Computed values

triclinic Rb2 S1 Sb2 Se1 Te2 (P1, no. 1) by DFT (r2SCAN) -> a 6.780 Å, unit-cell parameter b 7.012 Å, c 7.390 Å, crystallographic density Dx 4.084 g/cm3, ⟨dNN⟩ 2.817 Å
rhombohedral Ga4 P4 S1 Zn1 (R3m, no. 160), biaxially strained by +0.5% in the (11-20) plane by DFT (PBEsol) -> frequency of the lowest Γ-point optical mode (negative values denote imaginary frequencies) 54.67 cm-1, average high-frequency dielectric constant 9.745, isotropically averaged refractive index n(λ → ∞) 3.122
cubic Cu1 La1 Pd1 Y1 (F-43m, no. 216) by r²SCAN+D3(BJ)-ATM -> formation energy per atom -0.47 eV per atom
tetragonal Ba1 Cu2 P2 (I4/mmm, no. 139) by DFT (PBEsol) -> formation energy per atom -0.59 eV per atom
orthorhombic Ac1 As2 N2 P1 Zn2 (Fmm2, no. 42) by HISS+SOC -> calculated Eg 0.56 eV
tetragonal Br1 F1 Rb1 (I4/mmm, no. 139) by DD-RSH-CAM+SOC -> calculated Eg 5.60 eV
tetragonal Al3 N1 P2 (P-4m2, no. 115), +3% strain along [001], no Poisson relaxation by DFT (r2SCAN) -> energy relative to the unstrained structure 6.658 meV/atom, uniaxial stress (+ tensile, − compressive) 4.391 GPa
monoclinic Cl6 Li1 Tc1 (C2/m, no. 12) by r²SCAN+rVV10 (remark: without LO-TO splitting) -> highest-frequency Γ mode without LO–TO splitting 368 cm-1